With HSE06+D3, we obtain for CdI2-type tin(IV) selenide (remark: without LO-TO splitting) a highest phonon wavenumber at q = 0 (without LO–TO splitting) of 258 1/cm.